Calculated properties

In3AlAs4 (Amm2), In_Al^{×} center, 32-site supercell, all Δμ = 0 relative to the elemental phases / LDA (remark: doubtful: it includes the strain energy of another functional's geometry) / energy of formation 0.34 eV
Zn3STe2 (P63mc), H_i^{×} center, 36-site supercell, all Δμ = 0 relative to the elemental phases / PBEsol / energy of formation 1.34 eV